{"formula": "OH-terminated α-cristobalite SiO2(101) with 4.9 OH nm⁻² as single silanols", "case": "reaction O-H* + BCl3 + NH3 → O-BCl2* + NH3·HCl (first ligand exchange), 1.63 nm² surface cell", "xc": "rev-vdW-DF2//r2SCAN+rVV10", "remark": "not checked against measurements", "co-adsorption energy of both molecules before reaction, negative if bound [eV]": -1.33, "reaction energy from isolated reactants to adsorbed products (before desorption) [eV]": -2.18}